First-principles data

Calculations on a Zn atom (bonded to 4 O; 2.52 Å from the defect) at an O vacancy holding one H (charge -1; as H on metal; the missing O was bonded to 2 Ga and 1 Zn; nearest metals Ga at 1.7 Å, Zn at 1.9 Å, Ga at 2.5 Å, Zn at 3.2 Å and Ga at 3.3 Å) in amorphous In-Ga-Zn oxide (In:Ga:Zn = 1:3:6) with DFT (r2SCAN) (remark: not checked against measurements; a learned potential made the glass; it may ionize in a larger cell; metals trap two of the electrons, and in HSE06 such forms are almost never as stable as charge +1; without the cell's charged background, about 0.2 eV higher per unit of positive charge; with the core hole its sign may differ) yield a Zn 1s XPS binding energy shift (initial-state approximation) referenced to the mean of all Zn sites in the defect-free film of -0.19 eV and a Zn 1s binding energy shift in the initial-state approximation, relative to the same atom without the defect of 0.03 eV. With DFT (r2SCAN), we obtain for a Zn atom (bonded to 4 O; 2.53 Å from the defect) at an O vacancy (charge +2; the missing O was bonded to 4 Zn; nearest metals Zn at 1.6 Å, Zn at 1.9 Å, Zn at 2.2 Å, Zn at 2.5 Å and Zn at 3.1 Å) in non-crystalline Ga-Zn oxide of metal composition Ga:Zn = 1:5 (remark: not checked against measurements; a learned potential made the glass; includes a lasting rearrangement of the glass; without the cell's charged background, about 0.2 eV higher per unit of positive charge; with the core hole its sign may differ) a Zn 1s XPS binding energy shift (initial-state approximation) referenced to the mean of all Zn sites in the defect-free film of 0.00 eV and a Zn 1s binding energy shift in the initial-state approximation, relative to the same atom without the defect of -0.14 eV. With DFT (r2SCAN), we obtain for a Zn atom (neighbours O at 1.94, 1.96 and 1.97 Å; H at 1.69 Å; nearest metal Zn at 2.66 Å; 1.69 Å from the defect) at an O vacancy holding two H (charge 0; as two H on metals; the missing O was bonded to 1 In and 3 Zn; nearest metals In at 2.0 Å, Zn at 2.1 Å, Zn at 2.1 Å, Zn at 2.3 Å and In at 3.3 Å) in non-crystalline In-Zn oxide of metal composition In:Zn = 1:3 (remark: not checked against measurements; a learned potential made the glass; with the core hole its sign may differ) a Zn 1s XPS binding energy shift (initial-state approximation) referenced to the mean of all Zn sites in the defect-free film of 0.03 eV and a Zn 1s binding energy shift in the initial-state approximation, relative to the same atom without the defect of 0.24 eV. Calculations on a Zn atom (bonded to 4 O; to 5 O without the defect; 3.59 Å from the defect) at an O vacancy holding two H (charge 0; as two H on metals; the missing O was bonded to 1 Ga and 3 Zn; nearest metals Ga at 1.7 Å, Zn at 2.2 Å, Zn at 2.4 Å, Zn at 2.5 Å and Zn at 3.3 Å) in non-crystalline Ga-Zn oxide of metal composition Ga:Zn = 1:2 with DFT (r2SCAN) (remark: not checked against measurements; a learned potential made the glass; includes a lasting rearrangement of the glass; with the core hole its sign may differ) yield a Zn 1s XPS binding energy shift (initial-state approximation) referenced to the mean of all Zn sites in the defect-free film of 0.26 eV and a Zn 1s binding energy shift in the initial-state approximation, relative to the same atom without the defect of 0.28 eV.